Computed values

Q: What does HSE06 give for Ba₃Sn₈Bi in #156?
A: The density of states N(E) averaged over approximately EF ± 0.4 eV is 0.413 states/eV per atom.

Task: estimate the PBEsol result for a (101̄0)-oriented surface of LaIrAl in #189 (d_slab = 18.3 Å).
Answer: density of states N(E) averaged over approximately EF ± 0.2 eV 0.737 states/eV per atom

Task: estimate the PBEsol result for RbLiCuAs in #11.
Answer: ρ 3.816 g/cc, ⟨dNN⟩ 2.668 Å, cell parameter a 6.273 Å, length of lattice vector b 4.935 Å, unit-cell parameter c 6.508 Å and β (conventional cell) 94.17 °

Q: What does HSEsol give for a (110)-oriented surface of Y₃ScAg₂ in #123 (d_slab = 10.1 Å) (remark: doubtful: it includes the strain energy of another functional's geometry)?
A: The surface energy γ is 1.05 J/m².

Q: What does PBEsol give for MgZr₂Rh in #99?
A: The θD from the mean sound velocity is 350.4 K.

Q: What does PBEsol give for ScTlGeCl₆ in #149?
A: The volume per atom is 29.2 A^3/atom.

Task: estimate the HLE17 result for a slab cut parallel to the (001) plane of ScIrAl₂ (slab thickness of about 14 Å, indexed in the ordered cell, Al atoms nearest the surface replaced with Tl).
Answer: density of states N(E) averaged over approximately EF ± 0.2 eV 0.694 states/eV per atom

Q: What does r2SCAN+rVV10 give for a neutral Be-on-Zn antisite defect (site 1 of 6) in BePbZn₆S₈ in #8 (32-atom supercell, elemental reference states)?
A: The defect formation energy is -0.07 eV.

Task: estimate the PET-OMAD-S (machine-learned potential) result for a (001)-oriented surface of IrAl₃ in #63 (d_slab = 8.4 Å).
Answer: surface energy γ 1.91 J/m²

Q: What does PBEsol give for a (100)-oriented surface of ZnAlNO in #29 (d_slab = 13.7 Å)?
A: The ionization potential (IP) is 5.63 eV.

Q: What does LDA give for the (100) surface of MnNiCu2 in I4/mmm (3.5 Å film)?
A: The density of states N(E) averaged over approximately EF ± 0.2 eV is 0.614 states/eV per atom, the spin polarisation in the vicinity of the Fermi level is -44.66 % and the largest on-site spin moment is 3.638 μ_B.

Task: estimate the PBEsol result for a (100)-oriented surface of HfTi₂Ge₂ in #127 (d_slab = 10.4 Å).
Answer: density of states N(E) averaged over approximately EF ± 0.2 eV 0.989 states/eV per atom

Q: What does PET-MAD-S 1.6 (machine-learned potential) give for a neutral Sc-on-Zr antisite in ScZrPd4Ga2 in P-6m2 (32-atom cell, from the pure elements)?
A: The defect formation energy is -0.37 eV.

Q: What does r2SCAN+D3(BJ)-ATM give for Mo₃VS₇Te in #6?
A: The density of states N(E) averaged over approximately EF ± 0.4 eV is 0.357 states/eV per atom.

Task: estimate the HSE06 result for a (110)-oriented surface of MgLa₂Al in #123 (d_slab = 8.0 Å) (remark: doubtful: the cells may differ in a second way, such as a distortion that only some of them made, so their differences needn't come from the stated change).
Answer: density of states N(E) averaged over approximately EF ± 0.2 eV 0.725 states/eV per atom

Q: What does MS1 give for FeCo₅Zn₂ in #139?
A: The magnetization M is 1.35 μB per atom.